{"compound": "Nb3WS8", "space_group": "Cm", "system": "neutral B interstitial, 36-atom cell, from the pure elements", "method": "rVV10", "E_f [eV]": 0.33}
{"compound": "Sb2SeTe2", "space_group": "P-1", "system": "neutral Se-on-Te antisite (site 3 of 3), 30-atom cell, from the pure elements", "method": "r2SCAN+D3(BJ)", "E_f [eV]": -0.28}
{"compound": "trigonal InAuNiSn", "space_group": "P3m1, no. 156", "system": "neutral In self-interstitial (Inᵢ), relative to the pure elements, supercell of 36 atoms", "method": "GGA-PBEsol", "E_f [eV]": 0.84}
{"compound": "triclinic H₄MnPO₅F", "space_group": "P1̄, no. 2", "system": "neutral H vacancy (VH) (site 4 of 4), relative to the pure elements, supercell of 24 atoms", "method": "r2SCAN+rVV10", "E_f [eV]": 1.42}
{"compound": "monoclinic MnGeCl₄", "space_group": "C2/m, no. 12", "system": "neutral H interstitial (Hᵢ), relative to the pure elements, supercell of 36 atoms", "method": "MS-PBEl", "remark": "doubtful: it includes the strain energy of another functional's geometry", "E_f [eV]": 2.14}
{"compound": "hexagonal ScHfN₂", "space_group": "P6₃/mmc, no. 194", "system": "neutral N vacancy (VN), relative to the pure elements, supercell of 32 atoms", "method": "r2SCAN+SOC", "remark": "doubtful: it includes the strain energy of another functional's geometry", "E_f [eV]": 4.11}
{"compound": "triclinic AuSb₂F₁₂", "space_group": "P1̄, no. 2", "system": "neutral F vacancy (VF) (site 6 of 6), relative to the pure elements, supercell of 30 atoms", "method": "rVV10", "E_f [eV]": 2.59}
{"compound": "T2-Ta₅B₂Si", "system": "neutral Ta vacancy (VTa) (9-fold site), relative to the pure elements, supercell of 32 atoms", "method": "HSE", "remark": "doubtful: it includes the strain energy of another functional's geometry", "E_f [eV]": 5.18}
{"compound": "monoclinic In₅GaAs₃Sb₃", "space_group": "Cm, no. 8", "system": "neutral In vacancy (VIn) (site 4 of 5), relative to the pure elements, supercell of 36 atoms", "method": "r²SCAN", "E_f [eV]": 2.95}
{"compound": "orthorhombic Bi₃InTe₆", "space_group": "Cmc2₁, no. 36", "system": "neutral Bi vacancy (VBi) (site 1 of 2), relative to the pure elements, supercell of 40 atoms", "method": "GGA-PBEsol", "E_f [eV]": 1.54}
{"compound": "tetragonal La₂Pd₄Ge₃Si", "space_group": "P4̄m2, no. 115", "system": "neutral Ge vacancy (VGe) (5-fold site), relative to the pure elements, supercell of 30 atoms", "method": "r2SCAN+SOC", "remark": "doubtful: it includes the strain energy of another functional's geometry", "E_f [eV]": 2.44}
{"compound": "trigonal CoPtF₆", "space_group": "P3̄1c, no. 163", "system": "neutral Pt vacancy (VPt), relative to the pure elements, supercell of 48 atoms", "method": "GGA-PBEsol", "E_f [eV]": 1.35}
{"compound": "CdTiO3", "space_group": "Pmc21", "system": "neutral Ti vacancy, 40-atom cell, from the pure elements", "method": "r2SCAN+D3(BJ)-ATM", "E_f [eV]": 16.12}
{"compound": "cubic UNi₅", "space_group": "F4̄3m, no. 216", "system": "neutral antisite U on the Ni sublattice (UNi) (6-fold site), 24-atom host supercell, Ni-rich regime", "method": "r2SCAN+rVV10", "E_f [eV]": 3.03}
{"compound": "Lu2O2Se", "space_group": "P63/mmc", "system": "neutral O interstitial, 30-atom cell, from the pure elements", "method": "GGA-PBEsol", "E_f [eV]": -0.32}
{"compound": "triclinic CuZn₂WO₆", "space_group": "P1, no. 1", "system": "neutral O vacancy (VO) (site 5 of 6), relative to the pure elements, supercell of 30 atoms", "method": "r2SCAN+rVV10", "remark": "doubtful: it includes the strain energy of another functional's geometry", "E_f [eV]": 3.65}